Task: estimate the DD-PBE0 result for N_O in a-InGaZnO4 (cooling rate 270 K/ps) (O site with Ga–O = 1.88 Å, In–O = 2.08, 2.36 Å and Zn–O = 2.28 Å before defect formation) (remark: a learned potential made the glass; not checked against measurements, and a related check on crystals missed; a single hole may be bound too weakly; one site in one model).
Answer: transition level ε(0/-) measured down from the CBM 1.54 eV and transition level ε(0/-) measured from the VBM 2.04 eV

Task: estimate the DD-PBE0 result for interstitial O in amorphous In-Ga-Zn oxide (In:Ga:Zn = 10:1:1) (at a site where it rests at charge 0 as a peroxide ion, with O bonded to In at 2.29 Å, In at 2.37 Å, and O bonded to Zn at 2.07 Å, In at 2.18 Å, In at 2.30 Å) (remark: a learned potential made the glass; not checked against measurements, and a related check on crystals missed; a single hole may be bound too weakly; one site in one model).
Answer: transition level ε(0/-) measured down from the CBM 0.95 eV, transition level ε(-/2-) measured down from the CBM 0.95 eV, transition level ε(0/-) measured from the VBM 1.81 eV and transition level ε(-/2-) measured from the VBM 1.81 eV

Q: What does HSE06 (relaxed in HSE06) give for interstitial O2 in a-InGaZnO with In:Ga:Zn = 1:2:1 (void-adjacent site whose q = 0 configuration is triplet O2 with neither O metal-bound) (remark: a learned potential made the glass; not checked against measurements, and a related check on crystals missed; one site in one model)?
A: The transition level ε(0/2-) measured down from the CBM is 0.52 eV, the transition level ε(0/-) measured down from the CBM is 0.75 eV and the transition level ε(-/2-) measured down from the CBM is 0.28 eV.

Q: What does HSE06 (relaxed in HSE06) give for Cl-doped amorphous Ga-Zn-O (one Cl_O, Ga:Zn = 1:5) (O site, d(O–Zn) = 1.96, 2.00, 2.02, 2.03 Å in the pristine structure) (remark: a learned potential made the glass; not checked against measurements; one site in one model; the ion has left its site, so it's more like an interstitial near a neutral vacancy)?
A: The transition level ε(+/-) measured down from the CBM is -0.97 eV.

Q: What does r²SCAN give for substitutional N at the O site in a-InGaZnO with In:Ga:Zn = 5:1:3 (threefold O site in the pristine host, with Ga at 1.85 Å and Zn at 1.94 and 1.95 Å) (remark: a learned potential made the glass; not checked against measurements, and a related check on crystals missed; the RPA puts such levels lower in energy; one site in one model)?
A: The transition level ε(+/-) measured down from the CBM is 0.59 eV.

Task: estimate the r²SCAN result for substitutional N at the O site in a-InGaZnO with In:Ga:Zn = 1:1:2 (in place of an O atom that was bonded to two Zn (1.97, 2.07 Å) and two In (2.13, 2.29 Å)) (remark: a learned potential made the glass; not checked against measurements, and a related check on crystals missed; the RPA puts such levels lower in energy; one site in one model).
Answer: transition level ε(+/-) measured down from the CBM 0.93 eV

Q: What does HSE06 give for N on O's site in amorphous In-Ga oxide (In:Ga = 3:1) (at an O site originally bonded to Ga at 1.85 Å, In at 2.17 Å, In at 2.31 Å, In at 2.32 Å) (remark: a learned potential made the glass; not checked against measurements, and a related check on crystals missed; a single hole may be bound too weakly; one site in one model; includes a lasting rearrangement of the glass)?
A: The transition level ε(+/0) measured down from the CBM is 0.51 eV, the transition level ε(0/-) measured down from the CBM is 0.75 eV, the transition level ε(+/0) measured from the VBM is 1.74 eV and the transition level ε(0/-) measured from the VBM is 1.51 eV.

Q: What does HISS give for interstitial O in non-crystalline In-Zn oxide of metal ratio In:Zn = 2:1 (at a site where it rests at charge 0 as a peroxide ion, with O bonded to In at 2.18 Å, In at 2.28 Å, In at 2.38 Å, In at 2.59 Å, and O bonded to In at 2.23 Å, In at 2.33 Å, In at 2.49 Å) (remark: a learned potential made the glass; not checked against measurements, and a related check on crystals missed; one site in one model)?
A: The transition level ε(0/2-) measured down from the CBM is 1.08 eV and the transition level ε(0/2-) measured from the VBM is 1.69 eV.

Task: estimate the DD-PBE0 result for F on O's site in amorphous In-Ga-Zn oxide (In:Ga:Zn = 3:2:1) (at an O site originally bonded to Ga at 1.97 Å, In at 2.12 Å, In at 2.19 Å, In at 2.22 Å) (remark: a learned potential made the glass; not checked against measurements; one site in one model).
Answer: transition level ε(+/-) measured down from the CBM -1.06 eV

Q: What does HSE06 (relaxed in HSE06) give for a single O2 molecule in an interstitial position in amorphous 2:1 Ga-Zn oxide (at a site beside a void where it rests at charge 0 as a triplet O2 molecule, with O bonded to Zn at 2.34 Å, Zn at 2.48 Å, and O bonded to Zn at 2.37 Å) (remark: a learned potential made the glass; not checked against measurements, and a related check on crystals missed; one site in one model; includes a lasting rearrangement of the glass)?
A: The transition level ε(0/2-) measured down from the CBM is 1.18 eV, the transition level ε(0/-) measured down from the CBM is 1.58 eV and the transition level ε(-/2-) measured down from the CBM is 0.79 eV.

Q: What does HSE06 give for O-site vacancy in amorphous quaternary In–Ga–Zn–O, In:Ga:Zn = 5:1:6 (mean of the values at the individual sites) (remark: a learned potential made the glass; not checked against measurements; the RPA puts such levels lower in energy; leaves out sites that trap nothing, so probably too deep for the whole film; some of its traps are shallow in r2SCAN, and may ionise in a larger cell)?
A: The transition level ε(2+/0) measured down from the CBM is -0.22 eV, the energy separation EC − ET for the +2/0 transition, each charge state having made any downhill hop is -0.42 eV and the thermodynamic +2/0 transition level measured down from the CBM, both charges on a single site is -0.11 eV.

Task: estimate the HSE06 (relaxed in HSE06) result for O interstitial in 2:1:1 (In:Ga:Zn) amorphous In-Ga-Zn oxide (at a site where it rests at charge 0 as a peroxide ion, with O bonded to In at 2.18 Å, Ga at 2.19 Å, In at 2.24 Å, and O bonded to In at 2.11 Å) (remark: a learned potential made the glass; not checked against measurements, and a related check on crystals missed; the RPA puts such levels lower in energy; one site in one model).
Answer: transition level ε(0/2-) measured down from the CBM 0.83 eV

Task: estimate the HISS result for substitutional N at the O site in a-InGaZnO with In:Ga:Zn = 2:3:1 (at an O site with original bond lengths of 1.83 and 1.87 Å (Ga–O) and 2.16 Å (In–O)) (remark: a learned potential made the glass; not checked against measurements, and a related check on crystals missed; a single hole may be bound too weakly; one site in one model).
Answer: transition level ε(+/0) measured down from the CBM 1.62 eV, transition level ε(0/-) measured down from the CBM 1.52 eV, transition level ε(+/0) measured from the VBM 1.82 eV and transition level ε(0/-) measured from the VBM 1.92 eV

Q: What does HISS give for an interstitial O2 molecule in amorphous In-Ga-Zn oxide (In:Ga:Zn = 1:3:6) (at a site beside a void where it rests at charge 0 as a triplet O2 molecule, with O bonded to no metal, and O bonded to Zn at 2.43 Å) (remark: a learned potential made the glass; not checked against measurements, and a related check on crystals missed; one site in one model)?
A: The transition level ε(0/2-) measured down from the CBM is 0.84 eV, the transition level ε(0/-) measured down from the CBM is 0.92 eV and the transition level ε(-/2-) measured down from the CBM is 0.76 eV.

Q: What does HSE06 (relaxed in HSE06) give for interstitial O in non-crystalline In-Ga oxide of metal ratio In:Ga = 1:2 (site that forms a peroxide in charge state 0, with one O bonded to Ga at 1.97 and 1.99 Å and the other to Ga at 2.13 Å and In at 2.23 Å) (remark: a learned potential made the glass; not checked against measurements, and a related check on crystals missed; one site in one model)?
A: The transition level ε(0/-) measured down from the CBM is 0.51 eV, the transition level ε(-/2-) measured down from the CBM is 1.54 eV, the transition level ε(0/2-) measured from the VBM is 2.00 eV, the transition level ε(0/-) measured from the VBM is 2.52 eV and the transition level ε(-/2-) measured from the VBM is 1.49 eV.

Q: What does DD-PBE0 give for substitutional N at the O site in a-InGaZnO with In:Ga:Zn = 2:1:3 (in place of an O atom that was bonded to two Zn (1.94, 1.97 Å) and two In (2.12, 2.27 Å)) (remark: a learned potential made the glass; not checked against measurements, and a related check on crystals missed; one site in one model)?
A: The transition level ε(+/-) measured down from the CBM is 1.13 eV and the transition level ε(+/-) measured from the VBM is 1.88 eV.